Simulation summary

formula & symmetry & case & functional & remark & result \\
\hline
gas-phase reaction CH3CH2CH2N(CH3)CH3 → HN(CH3)2 + CH3CHCH2 & - & - & CCSD(T)//PBE0-D3(BJ) & not checked against measurements & reaction enthalpy at 298 K 74.8 kJ/mol \\
interstitial H at the coincidence interface of tetragonal MoSi2(110) with bcc Ta(110) & - & one solute atom per 1.06 nm², matched at 3:7 surface cells, rotated by 24.7°, Ta strained by 1.4% and -3.1% & RPBE & the same calculation in r2SCAN missed its lab check; an idealized interface, with no sites tried inside the Ta; the conductor would break within itself first & change in ideal work of separation per segregant atom, Rice-Wang thermodynamic model, segregant on the MoSi$_{2}$ fracture surface (negative if embrittling) 0.03 eV \\
SrTiO3 & Pm-3m & cubic perovskite structure, in shear on (110) along [001], other stresses relaxed & DFT-PBEsol & not checked against measurements; in r2SCAN the structure is unstable, or nearly so, even before it's strained; another distortion may set in much earlier; earlier instabilities weren't tested & engineering shear strain γ at the ideal shear strength 45.5 % \\
fluorinated ($\bar{1}$11)-oriented surface of monoclinic-phase HfO$_{2}$ with fluorine at 18.3 atoms per square nanometre & - & one impact of a neutral 15 eV Ar atom, incident along the normal, on a line that passes 1.14 Å from F 1.0 Å above the top and 1.30 Å from Hf 0.5 Å below the top, slab at 0 K, at the moment of the greatest force on the projectile & r2SCAN molecular dynamics & the total energy wasn't well conserved; one trajectory, not a mean & instantaneous projectile kinetic energy 9.61 eV \\
adsorbed cyclo-C(CHCH)CHCHCHCHCH on the (0001) surface of ruthenium & - & - & rev-vdW-DF2 & - & closest C(ads)–Ru(surf) contact 2.06 Å; longest C–C bond in the adsorbed species 1.46 Å \\
vacant O site in amorphous In–Zn oxide (In:Zn = 5:1) & - & mean over samples, Fermi level at the conduction band minimum, against ½O2 & HISS & a learned potential made the glass; not checked against measurements & E$_{form}$,min + E$_{mig}$ (long-range), charge +2 3.28 eV \\
zinc monoselenide & F$\bar{4}$3m & three-layer twin on (111), both faces together & LDA on r2SCAN geometries & - & electron potential-energy step across the fault, towards the cation face 0.001 eV \\
substitutional F on the O site in amorphous In-Zn-O (In:Zn = 2:1) & - & at an O site originally bonded to Zn at 1.96 Å, Zn at 2.04 Å, In at 2.13 Å, In at 2.20 Å & HSE06 (relaxed in HSE06) & a learned potential made the glass; not checked against measurements; one site in one model & energy of the oxygen vacancy filling reaction with half a molecule of F$_{2}$ (defect charge 0 unfilled and +1 filled, Fermi level at the conduction band minimum, negative if favoured) -4.51 eV \\
reaction TiCl$_{2}$Br(g) + e⁻ → TiClBr⁺(g) + Cl(g) + 2e⁻ & - & - & CCSD(T)//ωB97X-D3(BJ) & not checked against measurements & minimum energy thermochemically required for the reaction at 0 K 12.58 eV \\
Ca-doped polar orthorhombic HfO$_{2}$ (Pca2₁) with Ca on 3.12% of cation sites and charge-compensating vacancies on 1.56% of O sites & - & (001) film at +2% biaxial strain, one quasi-random Hf31CaO63 cell, single domain, axis 1 the long one and 3 along the polarization as counted from fluorite & DFT (LDA) & not checked against measurements & clamped-film piezoelectric coefficient d$_{33}$,f along the film normal -5.35 pm/V \\
dried non-crystalline SiO$_{2}$ with strained, surface-exposed Si and free OH at an areal density of 1.4 nm⁻² & - & surface Si atom (bonded to 4 O, and to N of the adsorbate; 1.5 Å below the adsorbate-free surface's top heavy atom) beside intact adsorbed trisilylamine, coverage 0.69 per nm² & r2SCAN on r2SCAN+rVV10 geometries & one small patch, and a learned potential made the glass; the surface is metastable, as it has a lower form; at best metastable, as a reacted form is lower & ground-state Bader charge of Si 3.20 e; Bader charge on Si in the core-hole state, including the charge of the hole 3.25 e \\
a free-standing (011) film of 8 cation layers cut from polar orthorhombic (Pca21) ZrO2 & - & polar axis c, with 1 × (O²⁻ added on the positive face and O²⁻ taken off on the negative face) per 38 Å² cell & r2SCAN+rVV10 & not checked against measurements; it may have no barrier to the lower form; only metastable & mean cation–anion bond length in cation layer 1 (numbered from the positively polarized face) 2.020 Å; mean cation–anion bond length in cation layer 2 (numbered from the positively polarized face) 2.129 Å; mean cation–anion bond length in cation layer 3 (numbered from the positively polarized face) 2.168 Å; mean cation–anion bond length in cation layer 4 (numbered from the positively polarized face) 2.169 Å; mean cation–anion bond length in cation layer 5 (numbered from the positively polarized face) 2.163 Å; mean cation–anion bond length in cation layer 6 (numbered from the positively polarized face) 2.142 Å \\